At the HSE06 level, Ag2FeCrO4 in P-3m1 shows a calculated energy gap of 2.47 eV. According to r2SCAN, CePuO5 in C2/c has a valence-band effective DOS at room temperature of 9.1e+19 cm^-3, a separation of the two highest valence bands in the VBM spin channel of 0.17 eV and an energy offset to the valence-band maximum of the other spin channel of 0.99 eV.